First-principles data

Hf<sub>4</sub>AuSb (space group C2/m) by r2SCAN → theoretical band gap including spin-orbit coupling 0.00 eV
NiPtTe<sub>2</sub> (space group P3m1) by r2SCAN+rVV10 → theoretical band gap including spin-orbit coupling 0.00 eV
Ca<sub>2</sub>BiSb (space group R3m) by HSE06 → theoretical band gap including spin-orbit coupling 0.00 eV
Au2SnTe (space group P21/m) by HSE06 → theoretical band gap including spin-orbit coupling 0.00 eV
MnPd<sub>4</sub>Pt (space group Cmmm) by r2SCAN → theoretical band gap including spin-orbit coupling 0.00 eV
YNiPt (space group P-62m) by r2SCAN → theoretical band gap including spin-orbit coupling 0.00 eV
Hg<sub>3</sub>Tl<sub>6</sub>SeS<sub>2</sub> (space group C2/m) by r2SCAN+rVV10 → theoretical band gap including spin-orbit coupling 0.00 eV
CePt<sub>5</sub>Sb (space group P-1) by r2SCAN → theoretical band gap including spin-orbit coupling 0.00 eV